First-principles data

When a single Ru adatom on W(110) with Pt in a quarter of its top layer is calculated with transition-state theory on r2SCAN+rVV10 (remark: not checked against measurements; the added element's arrangement is assumed; the prefactor is assumed, and may be tenfold off), the rate per path of exchange with a surface atom (25 °C) is 1.2e-05 s⁻¹, the rate per path of exchange with a surface atom (100 °C) is 0.033 s⁻¹, the rate per path of exchange with a surface atom (250 °C) is 280 s⁻¹ and the rate per path of exchange with a surface atom (400 °C) is 43000 s⁻¹.
We ran transition-state theory on optB88-vdW//r2SCAN+rVV10 on tetrakis(ethylmethylamido)hafnium adsorbed on a full inhibitor layer of pyridine (bound by pyridine → C5H4N* + ½ H2; 4.7 per nm²), less one molecule per cell, on clean (111) facet of Cu (cell footprint 1.48 nm²) (remark: not checked against measurements; with estimated vibrations) and found that its Arrhenius activation energy of molecular desorption (250 °C) is 1.20 eV, its log10 of the rate constant of molecular desorption in s⁻¹ (150 °C) is 6.2, its log10 of the rate constant of molecular desorption in s⁻¹ (250 °C) is 8.9 and its log10 of the rate constant of molecular desorption in s⁻¹ (350 °C) is 10.7.
When subsurface interstitial Si under the Al-terminated Al3Ta(110) surface (1.4 Si atoms/nm², most stable site 2.15 to 5 Å deep) is calculated with BEEF-vdW on rescaled rev-vdW-DF2 geometries (remark: the same calculation in rev-vdW-DF2 missed its lab check on pure metals; metastable, as a structure with a displaced host atom lies over 1 eV lower), the absorption energy (Si taken from solid Si, negative if exothermic) is 3.19 eV.
We ran HSE06 on the Ga self-interstitial (Ga_{i}) in gallium phosphide (charge +2, spin 1/2, about Td symmetry, nucleus: P with 5 Ga at 2.41 to 2.46 Å, 2.41 Å from the atom with the most spin, mean of 4 alike) (remark: the isotropic part lacks core polarization) and found that its principal ³¹P hyperfine value (smallest in size) is 74.2 MHz, its principal ³¹P hyperfine value (middle in size) is 74.2 MHz and its principal ³¹P hyperfine value (largest in size) is 93.9 MHz.
We ran PBE0-D3(BJ)//ωB97X-D3(BJ) on the Br-loss channel forming MoBr2⁻ in DEA to gaseous MoBr3 (remark: not checked against measurements) and found that its thermochemical threshold energy at 0 K is 0.74 eV.
We ran LAK on r2SCAN geometries on an In atom (bonded to 6 O; to 5 O without the defect; 2.65 Å from the defect) at interstitial H (charge +1; as a hydroxyl; nearest metals In at 2.6 Å, In at 2.7 Å, Ga at 3.0 Å, Ga at 3.0 Å and Zn at 3.4 Å) in amorphous InGaZnO4 (remark: such values missed their lab check, which had only other elements; a learned potential made the glass) and found that its quadrupole coupling C_Q of ¹¹⁵In is 335 MHz.
We ran ωB97M-V//ωB97X-D3(BJ) on the gas-phase ion-pair formation e⁻ + SH(OMe) → SH⁻ + OCH3⁺ (rearranged) + e⁻ (remark: not checked against measurements) and found that its thermochemical threshold energy at 0 K is 7.44 eV.
When hydrogen interstitial near the interface between monoclinic HfO2(001) and amorphous SiO2 (0.6 Å into the monoclinic HfO2 from interface 2, bonded to 1 O at charge +2, bonded to 1 Hf + 1 Si at charge -1) is calculated with HSE06 (remark: one site in one model; one charge is only metastable; its depth differs with its charge; this method missed its lab check), the transition level above valence band of monoclinic HfO2 (+2/+1) is -0.33 eV, the transition level below conduction band of monoclinic HfO2 (+2/+1) is 6.02 eV, the transition level above valence band of amorphous SiO2 (+2/+1) is 0.28 eV and the transition level below conduction band of amorphous SiO2 (+2/+1) is 7.20 eV.
When the aqueous cleavage of the Ge-H bond of Ge(SiH3)2F-H (a cluster model of SiGe) by OH⁻ (3 further explicit waters, etchant at 1 mol/L, associative path) is calculated with PBE0-D3(BJ)/SMD//B3LYP-D4 (remark: this method missed its lab check; the change with temperature is unreliable; ωB97M-V's barriers for Ge and SiGe are far above those from measured etch rates), the log10 of the Eyring rate per bond in s⁻¹ (80 °C, 1 mol/L of etchant) is -1.5.
We ran RPBE//rev-vdW-DF2 on an adlayer of atomic P on Al/Ni-terminated NiAl(110) (0.94 nm² cell) (remark: not checked against measurements) and found that its mean formation energy per adsorbate (1.1 per nm², against PH3(g) and H2(g)) is -0.68 eV, its mean formation energy per adsorbate (4.3 per nm², against PH3(g) and H2(g)) is -0.67 eV, its mean formation energy per adsorbate (6.4 per nm², against PH3(g) and H2(g)) is -0.51 eV, its mean formation energy per adsorbate (8.5 per nm², against PH3(g) and H2(g)) is -0.42 eV, its mean formation energy per adsorbate (10.7 per nm², against PH3(g) and H2(g)) is -0.31 eV and its mean formation energy per adsorbate (12.8 per nm², against PH3(g) and H2(g)) is -0.22 eV.
When the formation of Ta(N(CH3)2)I4 and SiH3I from TaI5 and SiH3N(CH3)2 by gas-phase ligand exchange is calculated with ωB97X-D3(BJ), the Ta-N distance (new bond in the first product) is 1.90 Å, the Ta-N Mayer bond order (new bond in the first product) is 1.38, the Hirshfeld charge on the Ta in the first product is 0.45 e, the Si-I distance (new bond in the second product) is 2.42 Å, the Si-I Mayer bond order (new bond in the second product) is 1.14 and the Hirshfeld charge on the Si in the second product is 0.28 e.
When a C atom (bonded to H and 2 C, and to Mo of the surface; C-C 1.43 to 1.46 Å, C-surface Mo 2.25 Å; one of 2 alike) of intact adsorbed benzotriazole on bare Mo(110) (coverage 0.89 per nm²) is calculated with PBEsol ΔSCF on r2SCAN+rVV10 geometries (remark: not checked against measurements), the core-level C 1s binding-energy shift (relative to C bonded to H and 2 C in gaseous benzotriazole, 1.38 and 1.41 Å from its heavy neighbours, after adding the adsorbate-free surface's work function) is -1.57 eV.
When trimethoxy(propyl)silane adsorbed on methylated amorphous SiO2 (a model of SiOCH), with 2.8 Si-CH3 and 1.4 OH per nm² (1.45 nm² cell) is calculated with rev-vdW-DF2//r2SCAN+rVV10 (remark: not checked against measurements; one patch of a glass that a learned potential made; the slab may have a lower form), the molecular adsorption energy (negative if bound) is -0.93 eV.
We ran transition-state theory on optB88-vdW//r2SCAN+rVV10 (no better than guessing on published processes) on the initial uptake of MoCl5 after the inhibitor (dimethylamino)trimethylsilane (100 Pa; a full layer wherever it stays) on Ru(0001), with a full layer of H in fcc hollows versus amorphous SiO2 with 4.1 OH per nm² (precursor pressure of 10 Pa) (remark: r2SCAN+rVV10 missed its lab check on sticking probabilities; first steps on ideal surfaces, not a film's selectivity; one patch of a glass that a learned potential made; the limits are for a further step that takes 1 s or no time; the slab has a lower form; this approach missed its lab check on selectivity) and found that its lower limit of log10 of the uptake rate on H-covered Ru over that on SiO2 (250 °C) is 3.6 and its upper limit of log10 of the uptake rate on H-covered Ru over that on SiO2 (250 °C) is 11.1.
When Ti substituting for Al at the Σ5 (210)[001] symmetric tilt grain boundary in L12 Al3Sc (number of solute atoms per unit GB area = 2.68 nm⁻²) is calculated with LDA + Landauer transport (remark: the same calculation in r2SCAN missed its lab check on pure metals' clean boundaries; what a magnetic solute adds depends strongly on the functional; the functionals differ on the solute's moment; may not be converged; its magnetic state is unsure), the specific resistance added to the clean boundary's is 1.14 fΩ m², the specific resistance is 2.62 fΩ m², the mean electron reflection probability is 60.2 % and the Landauer conductance per area is 0.2296 ×10¹⁵ S/m².
When W adatom on a free-standing 1T-HfS2 monolayer with a nearest-neighbour S divacancy across the layer, one vacancy in the top and one in the bottom face is calculated with HSE06+rVV10 on r2SCAN+rVV10 geometries (remark: not checked against measurements), the barrier to pass through the sheet from where it lands is 1.49 eV.
When RuAl (CsCl structure) Σ3 (112)[1-10] STGB containing Co substituted for Al (number of solute atoms per unit GB area = 2.29 nm⁻²) is calculated with r²SCAN, the shortest Co-Ru distance is 2.53 Å, the shortest Co-Al distance is 2.99 Å, the Bader charge of the Co solute is 0.24 e and the expansion normal to the boundary, relative to the clean one is 0.00 Å.
We ran ωB97M-V//ωB97X-D3(BJ) on the ionizing electron–NbCl4(NCO) collision producing NbCl4 + NCO⁺ + 2e in the gas phase (remark: not checked against measurements) and found that its thermochemical threshold energy at 0 K is 14.64 eV.
We ran ωB97M-V//r2SCAN+rVV10 on atomic N adsorbed on fluorinated rutile SnO2(110), with 4.7 terminal F and 4.7 bridging F per nm² (coverage 0.78 per nm², reacted: NF (with F from the surface, on Sn)) (remark: not checked against measurements; depends on the slab's thickness; other products may be lower) and found that its reactive adsorption energy from the gas (negative if exothermic) is -0.18 eV.
When wurtzite GaN with Zn on 16.7% of the cation sites and Ti on 16.7% of the cation sites (stress-free, one quasi-random Ga32Zn8Ti8N48 cell) is calculated with r²SCAN (remark: not checked against measurements), the static permittivity perpendicular to c (at fixed strain) is 11.45 and the static permittivity along c (at fixed strain) is 13.27.
When *RuO2 → *RuO + *O on Ru(0001) predosed with oxygen to 3.9 atoms nm⁻² (1.02 nm² of surface per periodic cell) is calculated with harmonic transition-state theory on optB88-vdW//rev-vdW-DF2 (remark: the same calculation in rev-vdW-DF2 missed its lab check on clean surfaces' barriers; the layer rearranges into a higher form than its reference, and a lower one may exist; any barrier to entering the layer is left out), the log10 of the reaction probability per collision from the gas (300 °C, if the layer doesn't block it) is 0.0.
We ran ωB97M-V/SMD//B3LYP-D4 with 12 explicit outer waters and a learned potential's vibrations on the aqueous conversion of [WO2(C2H4O2)(OH)2(H2O)] (octahedral, singlet, ligand bound by 1 carboxyl O, protonated at carboxyl O) to [WO2(C2H3O2)(OH)(H2O)2] (octahedral, singlet, ligand bound by 1 carboxyl O) (balanced by liquid water; ligand, in any protonation state: acetate) (remark: not checked against measurements; unsure by about 10 kJ/mol) and found that its standard Gibbs energy change at 25 °C is 14.0 kJ/mol.
We ran PBEsol on HSE06 geometries on a substitutional Ge atom next to the Si self-interstitial (Ge_{Si}–Si_{i}) in silicon (charge -1, spin 1/2, about Cs symmetry, nucleus: Ge with 4 Si at 2.34 to 2.53 Å, part of the defect and with the most spin) (remark: probably depends on the cell's size; sensitive to the k-mesh; the isotropic part lacks core polarization) and found that its isotropic ⁷³Ge hyperfine coupling a is -0.17 MHz and its axial ⁷³Ge hyperfine coupling b (A∥ = a + 2b) is -4.94 MHz.
When adsorption of H2S on fluorinated anatase TiO2(101) bearing 5.2 terminal and 5.2 bridging F per nm² (0.86 intact molecules per nm²) is calculated with rev-vdW-DF2//r2SCAN+rVV10 (remark: not checked against measurements; the gap nearly closes, so it's sensitive to the cell and method), the adsorption energy (negative if bound) is -0.19 eV.